At the DFT-r2SCAN level, zinc-blende gallium(III) nitride [F-43m] shows a mean lattice thermal conductivity at 300 K of 223.8 W/(m K) and a mean lattice thermal conductivity at 300 K with a single isotope of each element of 323.4 W/(m K). As measured, GaN (P63mc) has a thermal conductivity of 1.95 W/(cm K).
According to DD-RSH-CAM+SOC, Ga2SeS [R3m] has a computed smallest direct gap of 2.409 eV.
According to DFT-PBEsol, Bi2CuNi [P-3m1] has a lowest optical phonon at the zone centre (negative if imaginary) of 82.07 cm⁻¹.
According to B1WC, Mg2SrS3 [P-3m1] has a computed band gap of 3.47 eV.
According to HISS, ZrCd2O4 [Imma] has a computed smallest direct gap of 4.264 eV.
At the HISS level, Rh [I4/mmm] shows a computed band gap of 0.00 eV. In experiments on Rh (phase not stated), the band gap is 0 eV (a metal, no gap).
At the vdW-DF3-opt2 level, ruthenium(VIII) oxide [I-42m] (at 3 GPa) (remark: without LO-TO splitting) shows a highest zone-center phonon frequency of 939 cm-1.
According to DFT-PBEsol, Al3B3As4Sb2 [P3m1] (+1.5% (0001) biaxial strain, out-of-plane dimension fixed) (remark: doubtful: the k-mesh, or the interpolation on it, may be too coarse) has an energy relative to the unstrained cell of 3.607 meV/atom and a mean in-plane stress, positive in tension of 1.982 GPa.
According to DFT-PBEsol, LuNaO2 [P6_3/mmc] (at 2 GPa) has a static dielectric constant of 14.1.
According to DFT-HSE06, SnCu2BeSe4 [I-42m] (keeping the BeCu2SnS4 lattice) has a computed smallest direct gap of 0.964 eV.
At the GW (G₀W₀@HSE06) level, Au2LaRbBr6 [R3] (keeping the RbLaIn2Br6 lattice) shows a computed band gap of 4.08 eV.
At the r2SCAN+SOC level, AgAuSn8 [C222] (+1% biaxial strain in the (100) plane) shows a volume of 25.9 Å³/atom.